We ran GGA-PBEsol on trigonal BaCrV2O8 (P-3m1, #164) and found that its reflectance at 589 nm is 17.10 %, its refractive index at 589 nm is 2.371, its extinction coefficient at 589 nm is 0.276, its refractive index at 193 nm is 1.872 and its extinction coefficient at 193 nm is 0.951. We ran SOGGA on cubic Fe12NiPd3 (Pm-3m, #221) and found that its density of states within about 0.4 eV of the Fermi level is 1.036 states/eV per atom, its spin polarisation near the Fermi level is -59.49 % and its largest spin moment on one atom is 2.797 μB. When orthorhombic MnFe2Pd2Ni7 (Pmm2, #25) (-3% biaxial strain parallel to (001)) is calculated with GGA-PBEsol, the longest distance from Pd to its first shell of neighbours is 2.590 Å and the strain normal to the (001) plane is 3.403 %. We ran r²SCAN+rVV10+SOC on rhombohedral ZrTeFI (R3m, #160) and found that its hole mass (harmonic mean over directions) is 0.865 m_e. We ran GGA-PBEsol on rhombohedral Ba2NCl (R-3m, #166) and found that its mean electron mass is 0.56 electron masses. When tetragonal Ca2CuAgNiO2S2 (I-4m2, #119) is calculated with GGA-PBEsol, the energy of formation is -1.36 eV per atom. When orthorhombic RhPd3 (Pmmm, #47) is calculated with MS-PBEl (remark: doubtful), the net moment is 0.00 μB per atom. When tetragonal La3Pd2O7 (I4/mmm, #139) is calculated with r²SCAN, the density is 7.433 g/cm³, the mean distance to the nearest neighbour is 2.158 Å, the lattice constant a is 4.013 Å, the lattice constant c is 20.58 Å and the mean distance from the Pd site to its 6 nearest neighbours is 2.068 Å. We ran r²SCAN+D3(BJ) on triclinic C18H14O2S2 (P-1, #2) and found that its longest distance from S to its first shell of neighbours is 1.734 Å. When cubic LiIn7 (Fm-3m, #225) is calculated with r²SCAN (remark: doubtful), the density of states within about 0.2 eV of the Fermi level is 0.398 states/eV per atom. When trigonal Sn2PtS3Se3 (P3m1, #156) is calculated with CAM-B3LYP (remark: doubtful: the step to a band edge, which was taken from another method's bands, may not hold here), the theoretical band gap is 3.49 eV. We ran GGA-PBEsol on trigonal BaNbN2O8 (P-3m1, #164) and found that its energy of formation is -1.16 eV per atom.